Calculated properties

Ga24TiSi5O48 (1 0 1) (P2/m, #10) by r2SCAN meta-GGA → ionization potential (IP) 8.1 eV
orthorhombic YFeO3 (1 2 1) (Pnma, #62) by r²SCAN+U → ionization potential (IP) 6.0 eV
Be2AsN3 (1 0 0) (Cmc21, #36) by r2SCAN meta-GGA → ionization potential (IP) 6.6 eV
SrTa2O3(PO4)2 (0001) (R-3m, #166) by r2SCAN meta-GGA → ionization potential (IP) 5.6 eV
K2ZnSnTe4 (1 1 0) (I-42m, #121) by r2SCAN meta-GGA → ionization potential (IP) 3.5 eV
Sr3BiN (10-10) (P63/mmc, #194) by r2SCAN meta-GGA → ionization potential (IP) 3.4 eV
Ag6SiO4(SO4) (I41/amd, #141), (1 0 1)-oriented surface by r2SCAN meta-GGA → ionization potential (IP) 5.9 eV
Zr2N2Se (P63/mmc), (0001) surface by r2SCAN meta-GGA → ionization potential (IP) 6.3 eV
YBi2O4Cl (0 0 1) (P4/mmm, #123) by r2SCAN meta-GGA → ionization potential (IP) 6.9 eV
BaZn2O3 (0 1 0) (Cmc21, #36) by r2SCAN meta-GGA → ionization potential (IP) 4.8 eV
Ag2CuSbS4 (1 0 1) (I-42m, #121) by r2SCAN meta-GGA → ionization potential (IP) 5.5 eV
CaFe2O4 (1 3 0) (Cmcm, #63) by r²SCAN+U+rVV10 → ionization potential (IP) 4.8 eV
weberite-type La3TaO7 (1 0 1) by r2SCAN meta-GGA → ionization potential (IP) 5.9 eV
Na3GaS3 (1 0 -2) (P21/c, #14) by r2SCAN meta-GGA → ionization potential (IP) 4.8 eV
InAsSe3 (0 1 0) (Cmc21, #36) by r²SCAN+rVV10 → ionization potential (IP) 5.7 eV
Rb2BaTa2O7 (0 0 1) (I4/mmm, #139) by r2SCAN meta-GGA → ionization potential (IP) 3.7 eV